{"compound": "1T-titanium diselenide", "system": "neutral F at an interstitial site (Fᵢ), 27-atom simulation cell, with respect to the elemental phases", "method": "PBE+D3(BJ)", "defect formation enthalpy ΔH_f [eV]": -0.91}
{"compound": "Mo2Se3Te", "space_group": "P3m1", "system": "V substituting for Mo (next to 3 Se and 3 Te), 1 in 8", "method": "PET-OMat-S+D3(BJ) (machine-learned potential)", "energy of substitution [eV]": -0.12}
{"compound": "AlBN2", "space_group": "Pmc21", "method": "DFT (PBEsol)", "a [Å]": 2.816, "unit-cell parameter b [Å]": 5.014, "c-axis lattice parameter [Å]": 4.555, "ρ [g/cm3]": 3.398, "avg. NN distance r_NN [Å]": 1.656, "average distance d_avg from Al to the 4 nearest atoms [Å]": 1.865}
{"compound": "Ru₂CoSn (110) surface", "space_group": "Fm3̄m", "system": "d_slab = 6.5 Å", "method": "PET-OMat-S (machine-learned potential)", "E_surf [J/m2]": 1.59}
{"compound": "ZnCdSn₂As₂P₂", "space_group": "P1", "method": "r2SCAN meta-GGA", "volume per atom [Å3/atom]": 25.4}
{"compound": "Si", "space_group": "Ia-3", "system": "(110) surface, 14.1 Å film, hydrogen-capped", "method": "RPBE", "EA [eV]": 4.21}
{"compound": "TaNbSb₂ (100) surface", "space_group": "Imm2", "system": "d_slab = 5.5 Å", "method": "DFT (PBEsol)", "work function Φ [eV]": 4.45}
{"compound": "zinc oxide (110) surface", "space_group": "F4̄3m", "system": "d_slab = 9.8 Å", "method": "rigid-ion Morse (force field)", "E_surf [J/m2]": 1.29}
{"compound": "Ti5Co", "space_group": "R-3m", "method": "PET-OMat-S (machine-learned potential)", "volume per atom [Å3/atom]": 16.1}
{"compound": "MoSeTe", "space_group": "R3m", "system": "nanosheet, thickness of 3 layers", "method": "HSE06@PBE", "calculated minimum direct energy gap [eV]": 0.738}
{"compound": "cubic indium nitride", "system": "neutral In self-interstitial (Inᵢ), N-rich case, periodic cell with 32 atoms", "method": "DFT (PBEsol)", "remark": "doubtful", "defect formation enthalpy ΔH_f [eV]": 6.17}
{"compound": "Hf₆CN₅", "space_group": "C2/m", "method": "DFT-LDA", "remark": "doubtful: it includes the strain energy of another functional's geometry", "formation energy [eV atom⁻¹]": -2.02}
{"compound": "Ru₂Al₃", "system": "(001)-cut slab, ca. 7 Å thick, outermost aluminum exchanged for copper", "method": "DFT (PBEsol)", "avg. NN distance r_NN [Å]": 2.559, "out-of-plane distance between the outermost atoms [Å]": 5.435, "d_NN between a substituted site and the rest of the film [Å]": 2.556}
{"compound": "tetragonal barium titanate", "space_group": "P4mm", "method": "DFT (PBEsol)", "a [Å]": 3.968, "ρ [g/cm3]": 6.045, "avg. NN distance r_NN [Å]": 2.089, "average distance d_avg from Ba to the 8 nearest atoms [Å]": 2.798, "expt.": "a = 3.995, c = 4.034 Å (tetragonal, 298 K), density 6.1 g/cm³"}
{"compound": "orthorhombic MnCoSi", "method": "DFT (PBEsol)", "net spin moment [μB per atom]": 1.07}
{"compound": "MgZn₅O₆", "space_group": "R3", "method": "MACE-MPA-0+D3(BJ) (machine-learned potential)", "B_0 [GPa]": 138}
{"compound": "NiCu", "space_group": "P-6m2", "system": "(11-20) surface, 8.6 Å film", "method": "optB88-vdW", "DOS near E_F (about ±0.2 eV) [states/eV per atom]": 1.053, "largest local magnetic moment (spin contribution) [Bohr magnetons]": 0.338}
{"compound": "SnPtS₂Te₂", "space_group": "Cm", "system": "Br-for-Te substitution (Br_{Te}) (site 3 of 3), 1/8 substitution", "method": "DFT (PBE)", "remark": "doubtful", "total spin magnetic moment of the cell [Bohr magnetons]": 0.002, "largest local magnetic moment (spin contribution) [Bohr magnetons]": 0.000}
{"compound": "HfZrO4", "space_group": "P21/m", "system": "(010) surface, 7.1 Å film", "method": "r2SCAN meta-GGA", "calculated electronic band gap [eV]": 4.05}
{"compound": "tetragonal thallium indium diselenide", "space_group": "I4/mcm", "system": "Sn-for-In substitution (Sn_{In}), 1/8 substitution", "method": "WC", "remark": "doubtful: it includes the strain energy of another functional's geometry", "energy of substitution [eV]": 0.92}
{"compound": "silver sulfide (100) surface", "space_group": "Cmcm", "system": "d_slab = 7.0 Å", "method": "DFT-LDA", "calculated electronic band gap [eV]": 0.64, "expt.": "bulk Ag2S (P21/c): band gap 1.14 eV"}
{"compound": "Si₂CGe", "space_group": "Cm", "method": "DFT-LDA", "a [Å]": 11.54, "unit-cell parameter b [Å]": 3.392, "c-axis lattice parameter [Å]": 9.907}
{"compound": "Sc₄GeTe₇", "space_group": "P3̄m1", "system": "I-for-Te substitution (I_{Te}) (site 4 of 4), 1/21 substitution", "method": "r2SCAN+rVV10", "energy of substitution [eV]": 0.77}
{"compound": "GeSi₃C₃Sn", "space_group": "Cm", "method": "DFT (PBEsol)", "remark": "doubtful", "Debye characteristic temperature from elastic data [K]": 648.0}
{"compound": "RhCuAl₂", "space_group": "P4/mmm", "method": "DFT (PBE)", "B_0 [GPa]": 150}
{"compound": "SnBiSbTe₄", "space_group": "R3m", "system": "nanosheet, 1 layer thick", "method": "HSE06 hybrid DFT", "remark": "doubtful", "valence band maximum below the vacuum level [eV]": 5.22}
{"compound": "Fe₂Ni₃Al₅ (010) surface", "space_group": "C2/m", "system": "d_slab = 7.9 Å", "method": "DFT (PBE)", "remark": "doubtful", "calculated electronic band gap [eV]": 0.00}
{"compound": "LuNi₄As₂", "space_group": "P4₂/mnm", "method": "DFT (PBE)", "remark": "doubtful: it includes the strain energy of another functional's geometry", "formation energy [eV atom⁻¹]": -0.57}
{"compound": "VTaGeSi₃", "space_group": "P4mm", "method": "MACE-MPA-0 (machine-learned potential)", "volume per atom [Å3/atom]": 14.1}
{"compound": "Ru₂Ir (0001) surface", "space_group": "P3̄m1", "system": "d_slab = 13.2 Å", "method": "DFT (PBEsol)", "work function Φ [eV]": 5.31}
{"compound": "MgZnO₂ (010) surface", "space_group": "Cm", "system": "d_slab = 8.1 Å", "method": "DFT (PBE)", "valence band maximum below the vacuum level [eV]": 5.66}
{"compound": "ZrTi₂", "space_group": "P6/mmm", "system": "neutral missing Ti atom (v_{Ti}), Zr-rich case, periodic cell with 36 atoms", "method": "PET-OMAD-S (machine-learned potential)", "defect formation enthalpy ΔH_f [eV]": 1.64}